Computed values

Compound, Case, Theory, Remark, Result
"hydroxyl-terminated α-Al2O3(0001) (bridging OH, 15.3 nm⁻²)", "ordered monolayer of the silanetriol C11H26O3Si (O-H* + R-Si(OH)3 → O-Si(OH)2R* + H2O, R = undecyl)", BEEF-vdW on rev-vdW-DF2 geometries, "not checked against measurements; the silanes aren't cross-linked; a small difference, which magnifies errors", "ΔE per added molecule (3.41 → 5.11 molecules/nm², ΔE < 0 favorable) 0.8 eV"
a-Si3N4 with 4.3 NH2/nm² and 4.3 NH/nm², "inhibitor layer of hexafluoroacetylacetone (enol) (bound by Hhfac + NH2* → C5HO2F6* + NH3), cell footprint 1.16 nm²", ωB97M-V//r2SCAN+rVV10, r2SCAN+rVV10 missed its lab check on layers' densities and losses; one patch of a glass that a learned potential made; the slab has a lower form, "ΔE per molecule added, θ = 0 → 0.9 nm⁻² -0.82 eV; ΔE per molecule added, θ = 0.9 → 1.7 nm⁻² -0.84 eV; ΔE per molecule added, θ = 1.7 → 2.6 nm⁻² 0.01 eV"
bare (111) face of copper, "inhibitor layer of methanethiol (bound by MeSH → CH3S* + ½ H2), cell footprint 1.48 nm²", optB88-vdW//r2SCAN+rVV10, r2SCAN+rVV10 missed its lab check on layers' densities and losses, "ΔE per molecule added, θ = 0 → 0.7 nm⁻² -0.99 eV; ΔE per molecule added, θ = 0.7 → 1.3 nm⁻² -1.06 eV; ΔE per molecule added, θ = 1.3 → 2 nm⁻² -1.10 eV; ΔE per molecule added, θ = 2 → 2.7 nm⁻² -1.01 eV; ΔE per molecule added, θ = 2.7 → 3.4 nm⁻² -1.06 eV; ΔE per molecule added, θ = 3.4 → 4 nm⁻² -1.03 eV"
methylated amorphous SiO2 with 2.8 Si-CH3/nm² and 1.4 OH/nm² (model of SiOCH), "inhibitor layer of hexamethyldisilazane (bound by SiMe3(NHSiMe3) + H* → SiC3H9* + SiC3H11N), cell footprint 1.45 nm²", HSE06-D3(BJ)//r2SCAN+rVV10, r2SCAN+rVV10 missed its lab check on layers' densities and losses; another form might fill its gaps; one patch of a glass that a learned potential made; the slab may have a lower form, "ΔE per molecule added, θ = 0 → 0.7 nm⁻² -0.89 eV; ΔE per molecule added, θ = 0.7 → 1.4 nm⁻² 0.41 eV"
bare Mo(110), "ordered monolayer of the carboxylic acid C12H24O2 (R-COOH → RCOO* + ½ H2, R = undecyl)", rev-vdW-DF2, "not checked against measurements; a small difference, which magnifies errors; at one density or more, a carboxylate has bent over, and binds through its carbon too", "ΔE per added molecule (3.58 → 4.09 molecules/nm², ΔE < 0 favorable) -2.6 eV; ΔE per added molecule (4.09 → 4.77 molecules/nm², ΔE < 0 favorable) -3.2 eV"
clean (001) surface of monoclinic HfO2, "ordered monolayer of the phosphonic acid C12H27O3P (R-PO(OH)2 → RPO3H* + H*, R = dodecyl, H* on a surface anion)", r2SCAN+rVV10 on rev-vdW-DF2 geometries, "not checked against measurements; a small difference, which magnifies errors; at one density or more, includes a rearrangement of the surface; at one density or more, protons moved, so the layer isn't quite the equation's product", "ΔE per added molecule (2.53 → 3.79 molecules/nm², ΔE < 0 favorable) -4.0 eV"
bare Ru(0001), "inhibitor layer of (diethylamino)trimethylsilane (bound by SiMe3(NEt2) → SiC7H18N* + ½ H2), 1.57 nm² cell", rev-vdW-DF2//r2SCAN+rVV10, r2SCAN+rVV10 missed its lab check on layers' densities and losses; a molecule has in effect broken, "ΔE per molecule added, θ = 0 → 0.6 nm⁻² -1.50 eV; ΔE per molecule added, θ = 0.6 → 1.3 nm⁻² -0.53 eV"
bare (110) face of tungsten, "inhibitor layer of HCOOH (bound by HCOOH → CHO2* + ½ H2), cell footprint 1.48 nm²", RPBE//r2SCAN+rVV10, r2SCAN+rVV10 missed its lab check on layers' densities and losses; its electronic state is in doubt; the full layer is bonded otherwise than a lone molecule, "ΔE per molecule added, θ = 6.7 → 7.4 nm⁻² 0.18 eV; ΔE per molecule added, θ = 7.4 → 8.1 nm⁻² 0.71 eV"
"TiO2(101) (anatase, clean surface)", "ordered monolayer of the carboxylic acid C11H5F17O2 (R-COOH → RCOO* + H*, R = 1H,1H,2H,2H-perfluorodecyl, H* on a surface anion)", r2SCAN+rVV10 on rev-vdW-DF2 geometries, "not checked against measurements; a small difference, which magnifies errors", "ΔE per added molecule (2.07 → 2.58 molecules/nm², ΔE < 0 favorable) -2.3 eV; ΔE per added molecule (2.58 → 3.45 molecules/nm², ΔE < 0 favorable) -1.9 eV"
Co(0001) (clean surface), "ordered monolayer of the amine C8H19N (R-NH2 → RNH2*, R = octyl)", BEEF-vdW on rev-vdW-DF2 geometries, "not checked against measurements; a small difference, which magnifies errors", "ΔE per added molecule (3.81 → 4.76 molecules/nm², ΔE < 0 favorable) -1.2 eV; ΔE per added molecule (4.76 → 5.44 molecules/nm², ΔE < 0 favorable) -0.2 eV"
bare (100) surface of TiN, "ordered monolayer of the phosphonic acid C12H27O3P (R-PO(OH)2 → RPO3* + H2, R = dodecyl)", r2SCAN+rVV10 on rev-vdW-DF2 geometries, "not checked against measurements; a small difference, which magnifies errors", "ΔE per added molecule (3.20 → 3.74 molecules/nm², ΔE < 0 favorable) -2.2 eV; ΔE per added molecule (3.74 → 4.48 molecules/nm², ΔE < 0 favorable) -3.0 eV"
bare Cu2O(111), "ordered monolayer of the carboxylic acid C13H23F3O2 (R-COOH → RCOO* + H*, R = 12,12,12-trifluorododecyl, H* on a surface anion)", BEEF-vdW on rev-vdW-DF2 geometries, "not checked against measurements; a non-stoichiometric surface may be more stable; a small difference, which magnifies errors; at one density or more, protons moved, so the layer isn't quite the equation's product; at one density or more, includes a rearrangement of the surface", "ΔE per added molecule (2.15 → 3.23 molecules/nm², ΔE < 0 favorable) -2.5 eV"
clean (-111) surface of monoclinic ZrO2, "ordered monolayer of the carboxylic acid C13H26O2 (R-COOH → RCOO* + H*, R = dodecyl, H* on a surface anion)", r2SCAN+rVV10 on rev-vdW-DF2 geometries, "not checked against measurements; a small difference, which magnifies errors", "ΔE per added molecule (2.25 → 4.51 molecules/nm², ΔE < 0 favorable) -2.6 eV"
"Cl-terminated Si(100)-(2×1), one Cl per surface dimer atom", "inhibitor layer of butanethiol (bound by BuSH + Cl* → C4H9S* + HCl), cell footprint 1.18 nm²", r2SCAN+rVV10, this method missed its lab check on layers' densities and losses; the full layer is unfavourable at 200 °C and 100 Pa; this layer may not form, "ΔE per molecule added, θ = 5.9 → 6.8 nm⁻² 0.16 eV"